Simulation summary

formula; case; method; remark; result
the aqueous cleavage of the Si-H bond of SiH2(SiH3)-H (a cluster model of silicon) by water (helped by H3PO4); 3 further explicit waters, etchant at 1 mol/L, direct path with no adduct; ωB97M-V/SMD//B3LYP-D4; "this method missed its lab check; the change with temperature is unreliable"; "Gibbs energy barrier at 80 °C (largest rise from the reactants or any minimum reached first) 146.2 kJ/mol; log10 of the Eyring rate per bond in s⁻¹ (80 °C, 1 mol/L of etchant) -8.8; Gibbs energy barrier at 160 °C (largest rise from the reactants or any minimum reached first) 161.2 kJ/mol; log10 of the Eyring rate per bond in s⁻¹ (160 °C, 1 mol/L of etchant) -6.5"
attack of H2O2 on the Si-N bond of the silicon nitride model cluster Si(NH2)3-N(SiH3)2 in aqueous solution, cleaving it with the O-O bond of H2O2 preserved; 3 further explicit waters, etchant at 1 mol/L, associative path; ωB97M-V/SMD//B3LYP-D4; "this method missed its lab check; the change with temperature is unreliable; probably overstates the barrier, as another protonated group would leave first; rough, as its top isn't a saddle; ωB97M-V's Si-N barriers are far below those from measured etch rates"; "Gibbs energy barrier at 80 °C (largest rise from the reactants or any minimum reached first, even off the path) 78.8 kJ/mol; log10 of the Eyring rate per bond in s⁻¹ (80 °C, 1 mol/L of etchant) 1.2"
aqueous cleavage of the Ge-O bond of Ge(GeH3)3-OGeH3 (a cluster model of germanium's native oxide) by H2O2 (keeping its O-O bond); 3 further explicit waters, etchant at 1 mol/L, direct path with no adduct; ωB97M-V/SMD//B3LYP-D4; "this method missed its lab check; the change with temperature is unreliable; rough, as its top isn't a saddle"; "Gibbs energy barrier at 80 °C (largest rise from the reactants or any minimum reached first) 118.4 kJ/mol; log10 of the Eyring rate per bond in s⁻¹ (80 °C, 1 mol/L of etchant) -4.6"
aqueous cleavage of the Si-O bond of Si(C(CH3)3)(CH3)2-OSiH3 (a cluster model of a silylated oxide or low-k film) by H3PO4; 3 further explicit waters, etchant at 1 mol/L, direct path with no adduct; ωB97M-V/SMD//B3LYP-D4; "this method missed its lab check; the change with temperature is unreliable"; "Gibbs energy barrier at 80 °C (largest rise from the reactants or any minimum reached first) 138.5 kJ/mol; log10 of the Eyring rate per bond in s⁻¹ (80 °C, 1 mol/L of etchant) -7.6; Gibbs energy barrier at 160 °C (largest rise from the reactants or any minimum reached first) 153.8 kJ/mol; log10 of the Eyring rate per bond in s⁻¹ (160 °C, 1 mol/L of etchant) -5.6"
reaction in which Br2 in water oxidizes the germanium–silicon bond of the SiGe model cluster GeH2(SiH3)-SiH3; 3 further explicit waters, etchant at 1 mol/L, one-step oxidation; ωB97M-V/SMD//B3LYP-D4; "this method missed its lab check; the change with temperature is unreliable; ωB97M-V's barriers for Ge and SiGe are far above those from measured etch rates"; "Gibbs energy barrier at 80 °C (largest rise from the reactants or any minimum reached first) 119.3 kJ/mol; log10 of the Eyring rate per bond in s⁻¹ (80 °C, 1 mol/L of etchant) -4.8"
the aqueous cleavage of the In-N bond of In(OH)2(H2O)-NH2 (a cluster model of InN) by HBr; 3 further explicit waters, etchant at 1 mol/L, its parts already together, a path on which the metal first binds the new group; ωB97M-V/SMD//B3LYP-D4; "this method missed its lab check; the change with temperature is unreliable; the metal has fewer neighbors than in many solids, so may react far more easily than its film; the metal may hold too few waters; ωB97M-V's barriers on metals are below measured ones"; "Gibbs energy barrier at 80 °C (largest rise from the reactants or any minimum reached first) 47.4 kJ/mol; log10 of the Eyring rate per bond in s⁻¹ (80 °C, 1 mol/L of preassociated etchant) 5.9"
aqueous cleavage of the Si-O bond of Si(OH)3-OC2H5 (a cluster model of deposited SiO2) by water; 3 further explicit waters, in pure water, associative path; ωB97M-V/SMD//B3LYP-D4; "this method missed its lab check; the change with temperature is unreliable"; "Gibbs energy barrier at 80 °C (largest rise from the reactants or any minimum reached first) 105.2 kJ/mol; log10 of the Eyring rate per bond in s⁻¹ (80 °C, in pure water) -2.7; Gibbs energy barrier at 160 °C (largest rise from the reactants or any minimum reached first) 121.5 kJ/mol; log10 of the Eyring rate per bond in s⁻¹ (160 °C, in pure water) -1.7"
the aqueous cleavage of the Si-Ge bond of SiH-Ge at a corner of a ten-atom cage cut from silicon and capped with H, as on a (111) face, with Si elsewhere (a cluster model of SiGe) by HF2⁻; 3 further explicit waters, etchant at 1 mol/L, associative path; ωB97M-V/SMD//B3LYP-D4; "this method missed its lab check; the change with temperature is unreliable; rough, as its top isn't a saddle; ωB97M-V's barriers for Ge and SiGe are far above those from measured etch rates"; "Gibbs energy barrier at 80 °C (largest rise from the reactants or any minimum reached first) 97.3 kJ/mol; log10 of the Eyring rate per bond in s⁻¹ (80 °C, 1 mol/L of etchant) -1.5"
the aqueous cleavage of the Si-O bond of Si(OH)3-OHf(OH)3 (a cluster model of a silicate of Hf) by HF2⁻; 3 further explicit waters, etchant at 1 mol/L, associative path; ωB97M-V/SMD//B3LYP-D4; "this method missed its lab check; the change with temperature is unreliable; the metal has fewer neighbors than in many solids, so may react far more easily than its film; the metal may hold too few waters; forms with a further bridge, which can be much lower, were left out"; "Gibbs energy barrier at 80 °C (largest rise from the reactants or any minimum reached first) 56.4 kJ/mol; log10 of the Eyring rate per bond in s⁻¹ (80 °C, 1 mol/L of etchant) 4.5"
Si-H cleavage, SiH2(GeH3)-H cluster for SiGe, OH⁻ with N(CH3)4⁺, aqueous; 3 further explicit waters, etchant at 1 mol/L, its parts already together, associative path; ωB97M-V/SMD//B3LYP-D4; "this method missed its lab check; the change with temperature is unreliable"; "Gibbs energy barrier at 80 °C (largest rise from the reactants or any minimum reached first) 77.9 kJ/mol; log10 of the Eyring rate per bond in s⁻¹ (80 °C, 1 mol/L of preassociated etchant) 1.3"
H2O2/NH3 oxidation of the Ge-Ge bond in Ge(GeH3)2(OH)-GeH3, a cluster model of germanium, in water; 3 further explicit waters, etchant at 1 mol/L, its parts already together, multistep oxidation; ωB97M-V/SMD//B3LYP-D4; "this method missed its lab check; the change with temperature is unreliable; ωB97M-V's barriers for Ge and SiGe are far above those from measured etch rates"; "Gibbs energy barrier at 80 °C (largest rise from the reactants or any minimum reached first) 119.1 kJ/mol; log10 of the Eyring rate per bond in s⁻¹ (80 °C, 1 mol/L of preassociated etchant) -4.7"
the aqueous cleavage of the Si-O bond of Si(CH2OH)(OH)2-OSiH3 (a cluster model of a low-k film or a silane's monolayer) by OH⁻; 3 further explicit waters, etchant at 1 mol/L, associative path; ωB97M-V/SMD//B3LYP-D4; "this method missed its lab check; the change with temperature is unreliable"; "Gibbs energy barrier at 80 °C (largest rise from the reactants or any minimum reached first) 49.7 kJ/mol; log10 of the Eyring rate per bond in s⁻¹ (80 °C, 1 mol/L of etchant) 5.5"
wet-chemical oxidation of the Si-H bond in SiH2(OH)-H with an aqueous H2O2 solution; 3 further explicit waters, etchant at 1 mol/L, multistep oxidation; ωB97M-V/SMD//B3LYP-D4; "this method missed its lab check; the change with temperature is unreliable"; "Gibbs energy barrier at 80 °C (largest rise from the reactants or any minimum reached first) 126.5 kJ/mol; log10 of the Eyring rate per bond in s⁻¹ (80 °C, 1 mol/L of etchant) -5.8"
the aqueous cleavage of the Zn-S bond of Zn(OH)(H2O)2-SH (a cluster model of ZnS) by water; 3 further explicit waters, in pure water, hydrolysis; ωB97M-V/SMD//B3LYP-D4; "this method missed its lab check; the change with temperature is unreliable; the metal has fewer neighbors than in many solids, so may react far more easily than its film; the metal may hold too few waters; ωB97M-V's barriers on metals are below measured ones"; "Gibbs energy barrier at 80 °C (largest rise from the reactants or any minimum reached first) 66.5 kJ/mol; log10 of the Eyring rate per bond in s⁻¹ (80 °C, in pure water) 3.0; Gibbs energy barrier at 160 °C (largest rise from the reactants or any minimum reached first) 82.7 kJ/mol; log10 of the Eyring rate per bond in s⁻¹ (160 °C, in pure water) 3.0"
Si(C2H5)(CH3)2-OSiH3 cluster (model of a silylated oxide or low-k film) undergoing Si-O bond scission by water in aqueous solution; 3 further explicit waters, in pure water, direct path with no adduct; ωB97M-V/SMD//B3LYP-D4; "this method missed its lab check; the change with temperature is unreliable"; "Gibbs energy barrier at 80 °C (largest rise from the reactants or any minimum reached first) 144.0 kJ/mol; log10 of the Eyring rate per bond in s⁻¹ (80 °C, in pure water) -8.4; Gibbs energy barrier at 160 °C (largest rise from the reactants or any minimum reached first) 155.6 kJ/mol; log10 of the Eyring rate per bond in s⁻¹ (160 °C, in pure water) -5.8"
reaction in which Br2 in water oxidizes the zinc–selenium bond of the ZnSe model cluster Zn(OH)(H2O)2-SeH; 3 further explicit waters, etchant at 1 mol/L, multistep oxidation; ωB97M-V/SMD//B3LYP-D4; "this method missed its lab check; the change with temperature is unreliable; the metal has fewer neighbors than in many solids, so may react far more easily than its film; the metal may hold too few waters; ωB97M-V's barriers on metals are below measured ones"; "Gibbs energy barrier at 80 °C (largest rise from the reactants or any minimum reached first) 24.6 kJ/mol; log10 of the Eyring rate per bond in s⁻¹ (80 °C, 1 mol/L of etchant) 9.2"
reaction of water with Si(SiH3)3-F (a cluster model for silicon previously etched with a halogen) that breaks the Si-F bond in aqueous solution; 2 further explicit waters, in pure water, associative path; ωB97M-V/SMD//B3LYP-D4; "this method missed its lab check; the change with temperature is unreliable"; "Gibbs energy barrier at 80 °C (largest rise from the reactants or any minimum reached first) 92.2 kJ/mol; log10 of the Eyring rate per bond in s⁻¹ (80 °C, in pure water) -0.8; Gibbs energy barrier at 160 °C (largest rise from the reactants or any minimum reached first) 107.5 kJ/mol; log10 of the Eyring rate per bond in s⁻¹ (160 °C, in pure water) 0.0"
aqueous scission of the Si-Si bond in SiF-Si by HF2⁻ together with NH4⁺ at the corner of a 10-atom silicon cage terminated with H, a cluster model of Si (111); 3 further explicit waters, etchant at 1 mol/L, its parts already together, associative path; ωB97M-V/SMD//B3LYP-D4; "this method missed its lab check; the change with temperature is unreliable"; "Gibbs energy barrier at 80 °C (largest rise from the reactants or any minimum reached first) 95.6 kJ/mol; log10 of the Eyring rate per bond in s⁻¹ (80 °C, 1 mol/L of preassociated etchant) -1.3"
wet-etch step in which H3PO4 in water breaks the Si-O bond of the SiO2 cluster model Si(OSiH3)(OH)2-OSiH3; 6 further explicit waters, etchant at 1 mol/L, associative path; ωB97M-V/SMD//B3LYP-D4; "this method missed its lab check; the change with temperature is unreliable"; "Gibbs energy barrier at 80 °C (largest rise from the reactants or any minimum reached first) 84.6 kJ/mol; log10 of the Eyring rate per bond in s⁻¹ (80 °C, 1 mol/L of etchant) 0.4; Gibbs energy barrier at 160 °C (largest rise from the reactants or any minimum reached first) 103.4 kJ/mol; log10 of the Eyring rate per bond in s⁻¹ (160 °C, 1 mol/L of etchant) 0.5"
water attack on the Si-O bond of Si(OH)2F-OH, assisted by H3PO4, in aqueous solution; 3 further explicit waters, etchant at 1 mol/L, associative path; ωB97M-V/SMD//B3LYP-D4; "this method missed its lab check; the change with temperature is unreliable"; "Gibbs energy barrier at 80 °C (largest rise from the reactants or any minimum reached first) 68.9 kJ/mol; log10 of the Eyring rate per bond in s⁻¹ (80 °C, 1 mol/L of etchant) 2.7; Gibbs energy barrier at 160 °C (largest rise from the reactants or any minimum reached first) 88.0 kJ/mol; log10 of the Eyring rate per bond in s⁻¹ (160 °C, 1 mol/L of etchant) 2.3"
HF2⁻-mediated Si–O bond scission in the SiO2 model cluster Si(OH)3-OSiH3 in water; 6 further explicit waters, etchant at 1 mol/L, associative path; ωB97M-V/SMD//B3LYP-D4; "this method missed its lab check; the change with temperature is unreliable"; "Gibbs energy barrier at 80 °C (largest rise from the reactants or any minimum reached first) 67.7 kJ/mol; log10 of the Eyring rate per bond in s⁻¹ (80 °C, 1 mol/L of etchant) 2.9"
the aqueous cleavage of the Si-O bond of Si(OSi(OH)3)F2-OSi(OH)3 (a cluster model of SiO2) by water (helped by H3PO4); 3 further explicit waters, etchant at 1 mol/L, associative path; ωB97M-V/SMD//B3LYP-D4; "this method missed its lab check; the change with temperature is unreliable"; "Gibbs energy barrier at 80 °C (largest rise from the reactants or any minimum reached first) 66.2 kJ/mol; log10 of the Eyring rate per bond in s⁻¹ (80 °C, 1 mol/L of etchant) 3.1; Gibbs energy barrier at 160 °C (largest rise from the reactants or any minimum reached first) 86.2 kJ/mol; log10 of the Eyring rate per bond in s⁻¹ (160 °C, 1 mol/L of etchant) 2.6"
the aqueous cleavage of the Si-N bond of Si(OH)3-NHSiH3 (a cluster model of silicon nitride) by HF2⁻; no further explicit waters, etchant at 1 mol/L, associative path; ωB97M-V/SMD//B3LYP-D4; "this method missed its lab check; the change with temperature is unreliable; with so few waters the barrier may be far off; ωB97M-V's Si-N barriers are far below those from measured etch rates"; "Gibbs energy barrier at 80 °C (largest rise from the reactants or any minimum reached first) 44.7 kJ/mol; log10 of the Eyring rate per bond in s⁻¹ (80 °C, 1 mol/L of etchant) 6.2"
aqueous cleavage of the Ge-H bond of GeH3-H by F⁻ with NH4⁺; 3 further explicit waters, etchant at 1 mol/L, its parts already together, direct path with no adduct; ωB97M-V/SMD//B3LYP-D4; "this method missed its lab check; the change with temperature is unreliable; ωB97M-V's barriers for Ge and SiGe are far above those from measured etch rates"; "Gibbs energy barrier at 80 °C (largest rise from the reactants or any minimum reached first) 156.4 kJ/mol; log10 of the Eyring rate per bond in s⁻¹ (80 °C, 1 mol/L of preassociated etchant) -10.3"
the aqueous oxidation of the Ge-Ge bond of Ge(GeH3)(OH)2-GeH3 (a cluster model of germanium) by H2SO5; 3 further explicit waters, etchant at 1 mol/L, its parts already together, multistep oxidation; ωB97M-V/SMD//B3LYP-D4; "this method missed its lab check; the change with temperature is unreliable; probably too high, as this functional overestimates saddles with a long O-O bond; ωB97M-V's barriers for Ge and SiGe are far above those from measured etch rates"; "Gibbs energy barrier at 80 °C (largest rise from the reactants or any minimum reached first) 112.5 kJ/mol; log10 of the Eyring rate per bond in s⁻¹ (80 °C, 1 mol/L of preassociated etchant) -3.8; Gibbs energy barrier at 130 °C (largest rise from the reactants or any minimum reached first) 121.9 kJ/mol; log10 of the Eyring rate per bond in s⁻¹ (130 °C, 1 mol/L of preassociated etchant) -2.9"
Si–O bond cleavage by H2O in the gallium silicate cluster SiF3-OGa(OH)2(H2O) in aqueous solution; 3 further explicit waters, in pure water, associative path; ωB97M-V/SMD//B3LYP-D4; "this method missed its lab check; the change with temperature is unreliable; the metal has fewer neighbors than in many solids, so may react far more easily than its film; the metal may hold too few waters; forms with a further bridge, which can be much lower, were left out"; "Gibbs energy barrier at 80 °C (largest rise from the reactants or any minimum reached first) 38.7 kJ/mol; log10 of the Eyring rate per bond in s⁻¹ (80 °C, in pure water) 7.1; Gibbs energy barrier at 160 °C (largest rise from the reactants or any minimum reached first) 48.8 kJ/mol; log10 of the Eyring rate per bond in s⁻¹ (160 °C, in pure water) 7.1"
neutral Si–Ge bond hydrolysis in SiF3–Ge(GeH3)3 (SiGe cluster model) in water; 3 further explicit waters, in pure water, associative path; ωB97M-V/SMD//B3LYP-D4; "this method missed its lab check; the change with temperature is unreliable; ωB97M-V's barriers for Ge and SiGe are far above those from measured etch rates"; "Gibbs energy barrier at 80 °C (largest rise from the reactants or any minimum reached first) 84.8 kJ/mol; log10 of the Eyring rate per bond in s⁻¹ (80 °C, in pure water) 0.3; Gibbs energy barrier at 160 °C (largest rise from the reactants or any minimum reached first) 98.8 kJ/mol; log10 of the Eyring rate per bond in s⁻¹ (160 °C, in pure water) 1.0"
wet-etch step in which HF in water breaks the Ga-O bond of the Ga2O3 cluster model GaCl2(H2O)-OGa(OH)2(H2O); 3 further explicit waters, etchant at 1 mol/L, a path on which the metal first binds the new group; ωB97M-V/SMD//B3LYP-D4; "this method missed its lab check; the change with temperature is unreliable; the metal has fewer neighbors than in many solids, so may react far more easily than its film; the metal may hold too few waters; ωB97M-V's barriers on metals are below measured ones; forms with a further bridge, which can be much lower, were left out"; "Gibbs energy barrier at 80 °C (largest rise from the reactants or any minimum reached first) 22.5 kJ/mol; log10 of the Eyring rate per bond in s⁻¹ (80 °C, 1 mol/L of etchant) 9.5"
aqueous oxidation of the Si-Si bond of SiH(OH)-SiH2 in the ring SiH(OH)(SiH2)5 (a cluster model of amorphous silicon) by H2O2; 3 further explicit waters, etchant at 1 mol/L, multistep oxidation; ωB97M-V/SMD//B3LYP-D4; "this method missed its lab check; the change with temperature is unreliable"; "Gibbs energy barrier at 80 °C (largest rise from the reactants or any minimum reached first) 100.8 kJ/mol; log10 of the Eyring rate per bond in s⁻¹ (80 °C, 1 mol/L of etchant) -2.0"
oxidation of the Ge–Ge bond in the germanium cluster model Ge(GeH3)(OH)F–GeH3 by HO2⁻ in aqueous solution; 3 further explicit waters, etchant at 1 mol/L, multistep oxidation; ωB97M-V/SMD//B3LYP-D4; "this method missed its lab check; the change with temperature is unreliable; probably too high, as this functional overestimates saddles with a long O-O bond; ωB97M-V's barriers for Ge and SiGe are far above those from measured etch rates"; "Gibbs energy barrier at 80 °C (largest rise from the reactants or any minimum reached first) 74.9 kJ/mol; log10 of the Eyring rate per bond in s⁻¹ (80 °C, 1 mol/L of etchant) 1.8"
Ge-Ge scission by OH⁻(aq) (Ge model cluster: Ge(GeH3)(OH)2-GeH3); 4 further explicit waters, etchant at 1 mol/L, associative path; ωB97M-V/SMD//B3LYP-D4; "this method missed its lab check; the change with temperature is unreliable; ωB97M-V's barriers for Ge and SiGe are far above those from measured etch rates"; "Gibbs energy barrier at 80 °C (largest rise from the reactants or any minimum reached first) 79.4 kJ/mol; log10 of the Eyring rate per bond in s⁻¹ (80 °C, 1 mol/L of etchant) 1.1"
acid hydrolysis of the Si–Si bond in the silicon cluster model SiH(OH)2-SiH3 by H3O⁺ in aqueous solution; 3 further explicit waters, etchant at 1 mol/L, direct path with no adduct; ωB97M-V/SMD//B3LYP-D4; "this method missed its lab check; the change with temperature is unreliable; probably too high, as the hydronium must stay beside the bond"; "Gibbs energy barrier at 80 °C (largest rise from the reactants or any minimum reached first) 152.0 kJ/mol; log10 of the Eyring rate per bond in s⁻¹ (80 °C, 1 mol/L of etchant) -9.6; Gibbs energy barrier at 160 °C (largest rise from the reactants or any minimum reached first) 168.4 kJ/mol; log10 of the Eyring rate per bond in s⁻¹ (160 °C, 1 mol/L of etchant) -7.4"